Simulation summary

When the (110) surface plane of ordered Hf$_{0.5}$Ti$_{0.5}$N [P4/mmm] (4.4 Å film) is calculated with PBE, the density of states within about 0.2 eV of the Fermi level is 0.521 states/eV per atom. We ran r2SCAN on the (001) surface plane of Mo$_6$W [C2/m] (5.2 Å film) and found that its density of states within about 0.2 eV of the Fermi level is 1.188 states/eV per atom. When a (111) film of Ni3Ga (about 8 Å thick, with Si for the outermost Ga) is calculated with RPBE, the density of states within about 0.2 eV of the Fermi level is 0.997 states/eV per atom, the spin polarisation near the Fermi level is -41.80 % and the largest spin moment on one atom is 0.235 μB. When the (010) surface plane of AlBNP [Cm] (4.6 Å film) is calculated with PBE+D3(BJ), the density of states within about 0.2 eV of the Fermi level is 0.300 states/eV per atom. When the (110) surface plane of FeNbZn$_2$ [P4/mmm] (7.7 Å film) is calculated with PBEsol, the density of states within about 0.2 eV of the Fermi level is 0.654 states/eV per atom, the spin polarisation near the Fermi level is -20.31 % and the largest spin moment on one atom is 2.552 μB. We ran PBEsol on γ-titanium aluminide and found that its density of states within about 0.2 eV of the Fermi level is 0.931 states/eV per atom and its mean Fermi velocity is 3.606 10⁵ m/s. We ran r2SCAN on the (10-10) surface of YAuSn [P63mc] (16.3 Å film) and found that its density of states within about 0.2 eV of the Fermi level is 0.343 states/eV per atom. We ran PW91 on the (001) surface plane of θ-CuGa$_2$ (17.3 Å film) and found that its density of states within about 0.2 eV of the Fermi level is 0.375 states/eV per atom. When the (11$\bar{2}$0) surface plane of HfN$_4$Nb$_2$Ta [P3m1] (7.5 Å film) is calculated with PBE, the density of states within about 0.2 eV of the Fermi level is 0.613 states/eV per atom. When the (11$\bar{2}$0) surface plane of CoNiPd [P3m1] (6.5 Å film) is calculated with RPBE, the density of states within about 0.2 eV of the Fermi level is 1.126 states/eV per atom, the spin polarisation near the Fermi level is -67.46 % and the largest spin moment on one atom is 2.053 μB. When the (11$\bar{2}$0) surface plane of Ag$_2$AlCu$_2$ [R3m] (4.2 Å film) is calculated with PBE (remark: doubtful), the density of states within about 0.2 eV of the Fermi level is 0.421 states/eV per atom. We ran PBEsol on a slab cut parallel to the (001) plane of B$_4$Co$_2$Mo (about 12 Å thick, with Ru for the outermost Co) and found that its density of states within about 0.2 eV of the Fermi level is 0.340 states/eV per atom.